First-principles data

Within r2SCAN + T-matrix and Boltzmann transport, a $\mathrm{P_{O}}$ center in corundum-type gallia (charge -1, no free-carrier scattering, 1e20 defects/cm³) (remark: this method missed its lab check on dopants that give free carriers) is found to have a mean phonon-defect scattering rate from the mass change alone (1.5 THz) of 0.010 ns⁻¹, a mean phonon-defect scattering rate from the mass change alone (2 THz) of 0.032 ns⁻¹, a mean phonon-defect scattering rate from the mass change alone (3 THz) of 0.16 ns⁻¹, a mean phonon-defect scattering rate from the mass change alone (4 THz) of 0.42 ns⁻¹, a mean phonon-defect scattering rate from the mass change alone (6 THz) of 0.46 ns⁻¹ and a mean phonon-defect scattering rate from the mass change alone (8 THz) of 12 ns⁻¹.
A $\mathrm{Pb_{Si}}$ center in 3C-carborundum (F-43m) (neutral, 1e20 defects/cm³) was studied in r2SCAN + T-matrix and Boltzmann transport (remark: this method missed its lab check), where its mean phonon-defect scattering rate from the mass change alone (2 THz) equals 4.6 ns⁻¹, its mean phonon-defect scattering rate from the mass change alone (3 THz) equals 69 ns⁻¹, its mean phonon-defect scattering rate from the mass change alone (4 THz) equals 900 ns⁻¹, its mean phonon-defect scattering rate from the mass change alone (6 THz) equals 120 ns⁻¹, its mean phonon-defect scattering rate from the mass change alone (8 THz) equals 63 ns⁻¹ and its mean phonon-defect scattering rate from the mass change alone (12 THz) equals 63 ns⁻¹.
Within PBEsol (partly with r2SCAN force constants) + T-matrix and Boltzmann transport, Pt on Zn's site in ZnInGaO4 (R3m) (ordered model, charge +2, 2 unpaired electrons, no free-carrier scattering, 1e20 defects/cm³) (remark: the same calculation in r2SCAN missed its lab check on dopants that give free carriers; leaves out scattering by the defect's spin or reorientation; the real, disordered material conducts heat much less well) is found to have a mean phonon-defect scattering rate from the mass change alone (0.5 THz) of 0.024 ns⁻¹, a mean phonon-defect scattering rate from the mass change alone (1 THz) of 0.52 ns⁻¹, a mean phonon-defect scattering rate from the mass change alone (1.5 THz) of 5.0 ns⁻¹, a mean phonon-defect scattering rate from the mass change alone (2 THz) of 84 ns⁻¹, a mean phonon-defect scattering rate from the mass change alone (3 THz) of 54 ns⁻¹ and a mean phonon-defect scattering rate from the mass change alone (4 THz) of 35 ns⁻¹.
A $\mathrm{Fe_{B}}$ center in c-boron nitride (neutral, 5 unpaired electrons, 1e20 defects/cm³) was studied in PBEsol (partly with r2SCAN force constants) + T-matrix and Boltzmann transport (remark: the same calculation in r2SCAN missed its lab check; leaves out scattering by the defect's spin or reorientation), where its mean phonon-defect scattering rate from the mass change alone (3 THz) equals 0.36 ns⁻¹, its mean phonon-defect scattering rate from the mass change alone (4 THz) equals 1.4 ns⁻¹, its mean phonon-defect scattering rate from the mass change alone (6 THz) equals 13 ns⁻¹, its mean phonon-defect scattering rate from the mass change alone (8 THz) equals 130 ns⁻¹, its mean phonon-defect scattering rate from the mass change alone (12 THz) equals 140 ns⁻¹ and its mean phonon-defect scattering rate from the mass change alone (16 THz) equals 71 ns⁻¹.